Simulation summary

Within DD-PBE0 on r²SCAN+rVV10 cells, Hf$_{2}$Si$_{2}$O$_{5}$N$_{2}$ in the amorphous state (remark: a learned potential made the glass) is found to have a theoretical gap with tail states of 5.30 eV.
amorphous In_5Mg_1O_x was studied in DD-RSH-CAM (Thomas-Fermi range) (remark: a learned potential made the glass; not checked against measurements; this method's gaps are too wide, to judge by measurements on In-Ga-Zn oxides; larger cells give narrower gaps), where its theoretical gap with tail states equals 3.55 eV.
Within HISS, amorphous InGaZnO4 (remark: a learned potential made the glass; larger cells give narrower gaps) is found to have a theoretical gap with tail states of 3.39 eV.
amorphous In-Ga oxide (In:Ga = 1:5) was studied in HSE (remark: a learned potential made the glass; this method's gaps are too narrow, to judge by measurements; larger cells give narrower gaps), where its theoretical gap with tail states equals 3.12 eV.